The (211) surface of NbMo3B4 (Amm2) was studied in RPBE, where its O adsorption energy (RPBE) equals -1.14 eV, its C adsorption energy (RPBE) equals 1.31 eV and its ΔE_C* − ΔE_O* (RPBE) equals 2.45 eV. Within r2SCAN, Bi₂Te₂O₅(TeO₃)₂ (P2₁/c) is found to have a density of 6.90 g cm⁻³, an E_hull (compound itself excluded from the hull) of -6 meV/atom and a cohesive energy Ec of 3.81 eV/atom. As measured, Bi2Te2O5(TeO3)2 (chekhovichite, P21) has a density of 7.005 g/cm³ (from X-ray cell). Ruddlesden–Popper Sr₄V₃O₁₀ was studied in r²SCAN, with faces that a learned potential relaxed and DFT didn't, where its formation energy of a 5 nm nanoparticle from MLIP-relaxed slabs (no DFT relaxation) equals -2.935 eV/atom. a TiNbN₂(101̄1) slab (P6₃/mmc) was studied in r2SCAN, where its γ_surf equals 2.05 J m⁻². Within HSE06, Ba₂Bi₂O₅ (P2₁/c) is found to have a calculated minimum direct band gap of 3.10 eV, a bandgap calculated with spin–orbit coupling (SOC) of 2.96 eV, a density of 7.46 g cm⁻³ and an E_hull (compound itself excluded from the hull) of 28 meV/atom. Pr₇HfNi₈Bi₈ (F4̄3m) was studied in HSE06, where its density equals 9.66 g cm⁻³ and its E_hull (compound itself excluded from the hull) equals 33 meV/atom. USe₂Cl₂ (C2/m) was studied in r²SCAN+rVV10, where its cell volume per atom equals 28.0 A^3/atom. Within r2SCAN, NaSc₄S₅ (R3̄m) is found to have a magnetization M of 0.00 μ_B/atom. YInSe₃ (Pnma) was studied in r²SCAN+rVV10, where its compression modulus equals 68 GPa. Within r²SCAN+rVV10, a BaTi₄O₉(001) slab (Pmmn) is found to have a γ_surf of 0.78 J m⁻². Within r²SCAN+rVV10, the (101) surface of MgBeSe2 (I-42d) is found to have a γ_surf of 0.77 J m⁻². Ba₇Mo₄O₁₉ (C2/m) was studied in r2SCAN, where its cell volume per atom equals 14.8 A^3/atom. Ca₅Ag₃ (I4/mcm) was studied in r2SCAN, where its ΔHf equals -0.26 eV/atom. TlErTe₂ (R3̄m) was studied in HSE06 (remark: 4f levels left out), where its calculated bandgap equals 0.96 eV. Within HSE06, α-AgGaO2 (R-3m) is found to have a Nv*K* (electrons, HSE06) of 1, a HSE06 electron effective mass along the lightest direction of 0.25 m₀, a largest principal electron effective mass (HSE06) of 0.48 m₀, an assured Nv*K* for electrons (HSE06) of 1, an assured HSE06 electron DOS effective mass of 0.38 m₀ and a HSE06 minimum same-k energy spacing from the lowest conduction band to the next near the conduction band minimum (up to 5 eV) of 4.55 eV. ZnSc2O4 (Fd-3m) was studied in HSE06, where its calculated bandgap equals 4.88 eV. Within r²SCANh, Ga₂₄ZrSi₇C₈N₂₄ (Cm) is found to have a bandgap calculated with spin–orbit coupling (SOC) of 3.54 eV, a density of 5.57 g cm⁻³ and an E_hull (compound itself excluded from the hull) of 83 meV/atom. Rb₁₆K₇BaRh₈Cl₄₈ (Cm) was studied in HSEsol, where its ΔHf equals -1.68 eV/atom. HfNi₁₂Ga₃ (Im3̄m) was studied in r2SCAN, where its compression modulus equals 201 GPa. Y₃Ti₅N₈ (R3̄m) was studied in r2SCAN, where its ΔHf equals -1.80 eV/atom. Within HSE06, Ag3VO4 (C2/c) is found to have a calculated minimum direct band gap of 2.64 eV, a density of 5.91 g cm⁻³ and an E_hull (compound itself excluded from the hull) of -37 meV/atom. Within r2SCAN, Sr₂ScIrO₆ (C2/m) is found to have a magnetization M of 0.20 μ_B/atom. K₃Sc(PO₄)₂ (P3̄m1) was studied in r²SCAN+rVV10, where its average electron effective mass equals 1.89 m₀. Within the study of adsorption in HSE06+D4 (starting from r²SCAN's structures), a Pd₃S₂(101̄1) slab (R32) is found to have a HSE06-D4 Ead of H of -0.30 eV, a HSE06-D4 Ead of S of -0.02 eV and a HSE06-D4 adsorption energy of H relative to that of S of -0.28 eV. Within r2SCAN, Cs2RbYF6 (Fm-3m) is found to have a compression modulus of 32 GPa. Within HSE06, AgHg₂InTe₄ (I4̄) is found to have a calculated minimum direct band gap of 0.45 eV and a bandgap calculated with spin–orbit coupling (SOC) of 0.17 eV. ScFe₆Ge₆ (P6/mmm) was studied in r2SCAN, where its average energy of a set of vacancies equals 1.14 eV. a ZnGa₂GeN₄(110) slab (Pmn2₁) was studied in DD-RSH-CAM, as a correction to r²SCAN+rVV10, where its electron affinity (EA) from the DD-RSH-CAM hybrid functional equals 3.03 eV and its E_vac − E_VBM (DD-RSH-CAM, lowest-energy surface) equals 6.78 eV. La₂S₃ (Pnma) was studied in HSE06 with spin-orbit coupling where it matters, averaged at 300 K, over all directions, where its HSE06 mean hole effective mass mh* equals 0.87 m₀. Ti₇WN₈ (Fm3̄m) was studied in r²SCAN+rVV10, where its cell volume per atom equals 9.5 A^3/atom. Ca7MgNb16O32 (Cm) was studied in r²SCANh, where its calculated bandgap equals 2.03 eV. AgGaV₂O₇ (P1̄) was studied in r²SCAN+U, where its compression modulus equals 98 GPa.